DFT results

HSE06@PBE run on InGaSe2, sheet (remark: doubtful) finished: electron affinity χ = 3.38 eV
DFT-PBE run on ZnGeN2 (zinc germanium dinitride) (R3m), O replacing N (O_N) (next to 3 Ge and 1 Zn), 1 in every 14 substituted finished: substitution energy = -1.24 eV
hybrid DFT (HSE06) run on CaCd5O6 (C2/m), S substituting for O (next to 2 Ca and 4 Cd), 1 in 12 finished: theoretical max. energy gap near EF = 1.085 eV, theoretical E_LUMO − E_HOMO = 1.085 eV
WC run on Au5CuSn6 (R-3) finished: density of states N(E) averaged over approximately EF ± 0.4 eV = 0.346 states/eV per atom
DFT-PBE run on CsCl-type AgSc, (110) slab, 12.2 Å slab finished: density of states N(E) averaged over approximately EF ± 0.2 eV = 1.063 states/eV per atom
DFT-PBEsol run on ordered Ta0.5Nb0.5P (P-6m2), (11-20) slab, 8.2 Å slab finished: mean nearest-neighbour distance = 2.471 Å, height difference between the highest and lowest nuclei in the film = 6.621 Å, minimum nearest-neighbour distance = 2.441 Å
DFT (LDA) run on TaW5 (P2/m), (100) slab, 8.2 Å slab finished: E_vac − EF = 4.47 eV
DFT-PBE run on BaCsSb4 (Pm), neutral B interstitial (B_i), relative to the pure elements, supercell of 36 atoms finished: energy of formation = 2.11 eV
DFT (LDA) run on Hf2CN (R-3m), (10-10) surface, 4.6 Å film finished: E_vac − EF = 4.49 eV
DFT (r2SCAN) run on ordered Hf0.4Zr0.4Ti0.2N (C2/m) finished: density of states N(E) averaged over approximately EF ± 0.4 eV = 0.356 states/eV per atom
MACE-MPA-0 (machine-learned potential) run on Na2TeO3 (sodium tellurate(IV)) (P-3) finished: bulk modulus B0 = 31 GPa
DFT-PBE run on cubic perovskite BaMoO3 (Pm-3m), neutral vacancy on the Mo sublattice (V_Mo), relative to the pure elements, supercell of 40 atoms (remark: doubtful) finished: energy of formation = 1.63 eV